Calculated properties

According to r²SCAN+rVV10, KPtPaTe3 (Cmcm, No. 63) has a potassium electric field gradient (V_zz) of 0.175 ×10²¹ V/m², a η_Q(K) of 0.38, a magnitude of the K quadrupole coupling constant of 0.255 MHz and a highest K NQR frequency of 0.131 MHz. According to r²SCAN+rVV10, Ti2SbSe6 (C2/m, No. 12) has a C46 of 17.6 GPa. According to r²SCAN+rVV10, Hg2AsCl2 (C2/m) has an electron occupation of the 5d subshell per mercury atom of 9.9, an occupied Hg 5d band center relative to the valence band maximum of -5.81 eV, an electron occupation of the 4s subshell per arsenic atom of 1.7, an occupied As 4s band center relative to the valence band maximum of -10.70 eV, an electron occupation of the 4p subshell per arsenic atom of 3.8 and an occupied As 4p band center relative to the valence band maximum of -2.71 eV. At the r²SCAN+rVV10 level, LaBi2Cu2O4S2 (I4/mmm, No. 139) shows an imaginary part of the interband dielectric function at 3 eV of 2.7 and an imaginary part of the interband dielectric function at 5 eV of 6.3. According to DFT (r2SCAN), Rb3AsO3S (P21/m, No. 11) has an electron occupation of the 2p subshell per oxygen atom of 5.1, an occupied O 2p band center relative to the valence band maximum of -1.76 eV, an electron occupation of the 3p subshell per sulfur atom of 5.0 and an occupied S 3p band center relative to the valence band maximum of -0.83 eV. According to DFT (r2SCAN), K3Li2AlF9 (P-3m1, No. 164) has an electron occupation of the 3p subshell per potassium atom of 6.0, a centroid of the occupied K 3p PDOS (E_F = 0) of -9.28 eV, an electron occupation of the 3p subshell per aluminum atom of 0.5, a centroid of the occupied Al 3p PDOS (E_F = 0) of -3.07 eV, an electron occupation of the 2p subshell per fluorine atom of 5.7 and a centroid of the occupied F 2p PDOS (E_F = 0) of -1.59 eV. According to DFT (r2SCAN), MgAgAl3 (P-1, No. 2) has a free-carrier plasma frequency of 6.47 eV, an rms Fermi velocity ⟨v_F²⟩^(1/2) of 9.37 ×10⁵ m/s, a ρ_0λ product of 11.7 ×10⁻¹⁶ Ω m², a smallest principal plasma frequency of 5.50 eV, a maximum plasma frequency of 7.02 eV and a ρλ product along the best axis of 10.2 ×10⁻¹⁶ Ω m². According to DFT (r2SCAN), Y5Ni2Pt (I4/mcm, No. 140) has a shortest Ni–Ni bond length of 2.35 Å, a d_NN(Y–Ni) of 2.83 Å and a d_NN(Y–Pt) of 3.04 Å.